First-principles data

transition-state theory on HSE06-D3(BJ)//r2SCAN+rVV10 predicts that H2 adsorbed on amorphous SiO2 with 4.1 OH per nm², carrying the product of O-H* + Ru(PhEt)(Et-chd) → O-Ru(PhEt)(Et-chd·H)* (1.45 nm² cell, gas at 10 Pa) (remark: not checked against measurements; one patch of a glass that a learned potential made; the precursor's own reaction is doubtful; the slab has a lower form) has a log10 of the equilibrium fractional coverage of the molecular (non-dissociated) precursor state at 250 °C, ignoring its reactions of -7.9. transition-state theory on rev-vdW-DF2//r2SCAN+rVV10 gives H2 adsorbed on amorphous Si3N4 with 4.3 NH2 and 4.3 NH per nm², carrying the product of Mo(C6H6)2 → Mo(C6H6)* + C6H6 (1.16 nm² cell, gas at 10 Pa) (remark: not checked against measurements; includes a rearrangement of the surface; one patch of a glass that a learned potential made; the adsorbed molecule has a nearly broken bond; the precursor's own reaction is doubtful; the slab has a lower form) a log10 of the equilibrium fractional coverage of the molecular (non-dissociated) precursor state at 250 °C, ignoring its reactions of -10.1. transition-state theory on r2SCAN+rVV10 gives MoO2Cl2 adsorbed on a full inhibitor layer of chlorotrimethylsilane (bound by SiMe3Cl + H* → SiC3H9* + HCl; 2.7 per nm²) on a-Al₂O₃ slab with 7.2 surface OH per nm² (1.11 nm² supercell, gas pressure 10 Pa) (remark: not checked against measurements; one patch of a glass that a learned potential made; the slab has a lower form; with estimated vibrations) a log10 of the equilibrium fractional coverage of the molecular (non-dissociated) precursor state at 400 °C, ignoring its reactions of -9.5. transition-state theory on r2SCAN+rVV10 predicts that MoCl5 adsorbed on a full inhibitor layer of acetylacetone (enol) (bound by Hacac → C5H7O2* + ½ H2; 2.7 per nm²) on bare Cu(111) (1.48 nm² cell, gas at 10 Pa) (remark: not checked against measurements; the inhibitors move aside, over an unknown barrier; with estimated vibrations) has a log10 of the equilibrium fractional coverage of the molecular (non-dissociated) precursor state at 400 °C, ignoring its reactions of 0.0. transition-state theory on r2SCAN+rVV10 predicts that MoCl5 adsorbed on a full inhibitor layer of bis(dimethylamino)dimethylsilane (bound by SiMe2(NMe2)2 → SiC6H17N2* + ½ H2; 1.9 per nm²), less one molecule per cell, on clean ruthenium (0001) surface (1.57 nm² supercell, gas pressure 10 Pa) (remark: not checked against measurements; with estimated vibrations) has a log10 of the equilibrium fractional coverage of the molecular (non-dissociated) precursor state at 400 °C, ignoring its reactions of 0.0. transition-state theory on r2SCAN+rVV10 predicts that WCl5 adsorbed on a full inhibitor layer of acetylacetone (enol) (bound by Hacac → C5H7O2* + ½ H2; 2.7 per nm²) on clean tungsten (110) surface (1.48 nm² supercell, gas pressure 10 Pa) (remark: not checked against measurements; the adsorbed precursor is ionized, so this holds only at about one per cell; with estimated vibrations) has a log10 of the equilibrium fractional coverage of the molecular (non-dissociated) precursor state at 400 °C, ignoring its reactions of -5.9. transition-state theory on rev-vdW-DF2//r2SCAN+rVV10 gives MoCl5 adsorbed on a full inhibitor layer of acetylacetone (enol) (bound by Hacac → C5H7O2* + ½ H2; 3.4 per nm²) on clean (100)-oriented TiN surface (1.78 nm² supercell, gas pressure 10 Pa) (remark: not checked against measurements; each molecule is taken to wait as the bound ion; the adsorbed precursor is ionized, so this holds only at about one per cell; with estimated vibrations) a log10 of the equilibrium fractional coverage of the molecular (non-dissociated) precursor state at 400 °C, ignoring its reactions of -0.2.